{"compound": "Rb2TeSeS4", "space_group": "No. 1", "system": "+2.4% uniaxial strain along [001]", "method": "r2SCAN+D3(BJ)-ATM", "volume [Å³/atom]": 31.0}
{"compound": "Sn3P4", "space_group": "No. 215", "method": "r2SCAN", "formation energy [eV/atom]": 0.04}
{"compound": "In4Ti5Si", "space_group": "No. 123", "method": "MACE-MPA-0 (machine-learned potential)", "volume [Å³/atom]": 18.2}
{"compound": "Bi5AlBa2", "space_group": "No. 107", "method": "r2SCAN", "volume [Å³/atom]": 34.3}
{"compound": "SrRuO3", "space_group": "I4/mcm", "system": "at 3 GPa", "method": "BEEF-vdW", "calculated band gap [eV]": 0.00, "lab value": "SrRuO3 (phase not stated) at ambient pressure: band gap 0 eV (metallic, no gap)"}
{"compound": "Zn3AuCd2", "space_group": "No. 166", "system": "+2% biaxial strain in the (0001) plane", "method": "r2SCAN", "volume [Å³/atom]": 17.6}
{"compound": "MoWNbS6", "space_group": "No. 8", "method": "r2SCAN+SOC", "density of states within about 0.2 eV of the Fermi level [states/eV per atom]": 0.298}
{"compound": "Au4Pd3Ta2", "space_group": "No. 12", "method": "AM05", "calculated band gap [eV]": 0.00}